| formula | symmetry | system | method | formation energy [eV] |
|---|---|---|---|---|
| GeSi13 | P1 | neutral Ge-on-Si antisite (site 7 of 7), 42-atom cell, Ge-rich | r2SCAN+SOC | 0.03 |
| ordered In0.2Ga0.8N | No. 44 | neutral Ga vacancy (site 2 of 2), 30-atom cell, from the pure elements | PET-OMat-S+D3(BJ) (machine-learned potential) | 7.68 |